| formula | space group | system | method | remark | result | measured |
|---|---|---|---|---|---|---|
| WMo4 | Fmmm | (010) surface, 4.4 Å film | PET-MAD-S 1.6 (machine-learned potential) | - | surface energy per unit area 2.94 J/m² | - |
| Pb3SSeTe(11-20) surface | P3m1, trigonal | thickness t = 6.6 Å | DFT (PBEsol) | - | electron affinity 4.04 eV | - |
| WGeSi | Pm, monoclinic | neutral tungsten-site vacancy (V_W) (site 4 of 4), periodic cell with 24 atoms | DFT (PBE) | - | density of electronic states g(E) within roughly 0.4 eV on either side of the Fermi level 0.174 states/eV per atom | - |
| Ni6InSnBiSb | Pmm2 | - | DFT (PBEsol) | - | density of electronic states g(E) within roughly 0.4 eV on either side of the Fermi level 0.538 states/eV per atom; excess enthalpy over a mechanical mixture of Pmm2 Ni6In2BiSb and Pmm2 Ni6Sn2BiSb -4.622 meV atom⁻¹ | - |
| AuMg5 | R32, rhombohedral | - | r2SCAN meta-GGA | - | density of electronic states g(E) within roughly 0.4 eV on either side of the Fermi level 0.315 states/eV per atom | - |
| SnHfGe2O8 | Cmm2, orthorhombic | - | revTPSS | - | calculated largest gap near EF 2.035 eV; calculated ε(lowest unoccupied) − ε(highest occupied) 2.035 eV | - |
| Ru3LaB2 | P6/mmm, hexagonal | - | r²SCAN+SOC | - | density of electronic states g(E) within roughly 0.4 eV on either side of the Fermi level 0.710 states/eV per atom | - |
| WMo3Si8(0 1 0) surface | Immm, orthorhombic | thickness t = 11.8 Å | r2SCAN meta-GGA | - | work function Φ 4.59 eV | - |
| rhombohedral molybdenum(IV) sulfide | - | - | DFT (PBE) | doubtful: it includes the strain energy of another functional's geometry | E_f -0.87 eV atom⁻¹ | MoS2 (molybdenite, C7, P63/mmc): formation enthalpy -276.1 kJ/mol (298.15 K) |
| NbTiC2(11-20) surface | R-3m, rhombohedral | thickness t = 9.3 Å | r2SCAN meta-GGA | - | work function Φ 3.86 eV | - |
| ZnHg4Te5 | Cm, monoclinic | neutral tellurium-site vacancy (V_Te) (site 2 of 5), 30-atom supercell, elemental reference states | DFT-LDA | doubtful: it includes the strain energy of another functional's geometry | defect formation energy 2.59 eV | - |
| MoSeS (molybdenum sulfide selenide) | P-3m1, trigonal | arsenic on the sulfur site (As_S) (site 1 of 2), sublattice concentration 1/12 | PBE+rVV10L | doubtful: it includes the strain energy of another functional's geometry | substitution energy E_sub 1.76 eV | - |
| rock-salt tantalum monocarbide | - | boron on the carbon site (B_C), sublattice concentration 1/16 | SevenNet-l3i5 (machine-learned potential) | - | substitution energy E_sub 0.13 eV | - |
| BiSb3Te6 | P1, triclinic | neutral antisite tellurium on the antimony sublattice (Te_Sb) (site 1 of 3), periodic cell with 30 atoms | r²SCAN+D3(BJ)-ATM | - | calculated ε(lowest unoccupied) − ε(highest occupied) 0.000 eV | - |
| SnHfSr2O6 | I4/m, tetragonal | - | SevenNet-0+D3(BJ) (machine-learned potential) | - | E_f -2.97 eV atom⁻¹ | - |
| Al4Co3 | C2/m, monoclinic | - | DFT (PBEsol) | - | density of electronic states g(E) within roughly 0.2 eV on either side of the Fermi level 0.890 states/eV per atom | - |
| orthorhombic MgGeN2 | Pna21 | (100) surface, 11.0 Å film | PBE+D3 | - | electron affinity 3.42 eV | - |
| Nb2CN(11-20) surface | R-3m, rhombohedral | thickness t = 9.4 Å | DFT (PBE) | - | density of electronic states g(E) within roughly 0.2 eV on either side of the Fermi level 0.483 states/eV per atom | - |
| ScTaRuFe | P4mm | (110) surface, 6.6 Å film | DFT (PBEsol) | - | calculated E_gap 0.00 eV | - |
| ReFe3 | P63/mmc | (10-11) surface, 8.8 Å film | DFT-LDA | doubtful: it includes the strain energy of another functional's geometry | surface energy per unit area 4.37 J/m² | - |
| Rh2ThSi2 | I4/mmm, tetragonal | bismuth on the silicon site (Bi_Si), sublattice concentration 1/10 | r2SCAN meta-GGA | - | density of electronic states g(E) within roughly 0.4 eV on either side of the Fermi level 0.543 states/eV per atom | - |
| NiPdSi(11-20) surface | P3m1, trigonal | thickness t = 7.9 Å | DFT-LDA | doubtful: it includes the strain energy of another functional's geometry | surface energy per unit area 1.92 J/m² | - |
| Ti2CN | Pmm2 | O substituting for C, 12.5% O | DFT (PBEsol) | doubtful | density of electronic states g(E) within roughly 0.4 eV on either side of the Fermi level 0.683 states/eV per atom | - |
| Cu3VSeS3 | R3m | - | DFT (PBE) | - | bulk elastic modulus 40 GPa | - |